DFT (PBEsol) predicts that the (010) face of monoclinic O4TiZr (space group P2_1/m, #11) (3.6 Å thick layer) has an electron affinity of 4.16 eV.
HSE06@PBE predicts that a freestanding sheet of trigonal H2Mg4O5 (space group P-3m1, #164) (2 ML) has an electron affinity of 0.82 eV.
rev-vdW-DF2 gives a freestanding sheet of monoclinic In2SSe (space group Pm, #6) (2 ML) an electron affinity of 4.94 eV.
DFT (PBEsol) predicts that the (10-10) face of 2H-CSi (space group P6_3mc, #186) (H-capped slab of thickness 10.7 Å) has an electron affinity of 2.31 eV.
DFT-LDA predicts that a freestanding sheet of monoclinic MoS2Se2W (space group Cm, #8) (1 ML) has an electron affinity of 4.06 eV.
r2SCAN meta-GGA gives the (001) face of orthorhombic CsI3 (space group Pnma, #62) (10.1 Å thick layer) an electron affinity of 4.00 eV.
DFT (PBE) predicts that the (11-20) surface of CaAl2Si2 (space group P-3m1) (4.2 Å film) has an electron affinity of 3.65 eV.
When HfO2 (phase not stated) is measured, the electron affinity is 2.5 eV. r2SCAN meta-GGA gives the (100) face of orthorhombic HfO2 (space group Pca2_1, #29) (7.8 Å thick layer) an electron affinity of 2.84 eV.
PW91 gives the (111) face of cubic F2Sr (space group Fm-3m, #225) (10.2 Å thick layer) an electron affinity of 1.47 eV.
vdW-DF-C09 gives a (010) surface slab of InN3ScY (around 7 Å in thickness, indices relative to the ordered structure's axes, outermost Y exchanged for Bi) an electron affinity of 3.10 eV.
PBE+D4 predicts that the (110) face of B1 HLi (9.8 Å thick layer) has an electron affinity of 1.17 eV.
PBE+D3(BJ) gives a freestanding sheet of rhombohedral Sb2Se2Te (space group R3m, #160) (3 ML) (remark: doubtful) an electron affinity of 4.23 eV.
DFT (PBEsol) gives the (100) face of orthorhombic BaIO2Sc (space group Cmcm, #63) (12.1 Å thick layer) an electron affinity of 4.39 eV.
DFT (PBE) gives the (010) face of monoclinic AlAs2In2P (space group Cm, #8) (6.3 Å thick layer) an electron affinity of 4.58 eV.
HSE03 gives the (010) face of monoclinic AsPSnZn (space group Cc, #9) (4.1 Å thick layer) an electron affinity of 4.11 eV.
PBE+D3(BJ) predicts that a sheet of In3GaS4 (space group Cm) (1 layer) (remark: doubtful) has an electron affinity of 4.58 eV.
rev-vdW-DF2 predicts that a freestanding sheet of rhombohedral OTl2 (space group R-3m, #166) (2 ML) has an electron affinity of 4.01 eV.
HSE06@PBE gives a freestanding sheet of triclinic S4Se2Zr3 (space group P-1, #2) (1 ML) an electron affinity of 4.72 eV.
PBE+D3(BJ) predicts that the (010) face of orthorhombic O4SiSn (space group Cmmm, #65) (6.5 Å thick layer) has an electron affinity of 5.86 eV.
DFT (PBEsol) gives the (11-20) face of CuPt-ordered As2GaIn (space group R3m, #160) (4.2 Å thick layer) an electron affinity of 3.74 eV.
HSE06 hybrid DFT predicts that the (11-20) face of trigonal Cd2MgO3 (space group P3m1, #156) (8.7 Å thick layer) has an electron affinity of 4.25 eV.
HSE06@PBE predicts that the (11-20) surface of ZrSiC2 (space group P63mc) (8.4 Å film) has an electron affinity of 2.79 eV.
HSE06@PBE gives the (100) surface of CsCNO (space group Pnma) (11.7 Å film) an electron affinity of 1.13 eV.
DFT (PBEsol) gives a freestanding sheet of Al3BN4 an electron affinity of 2.47 eV.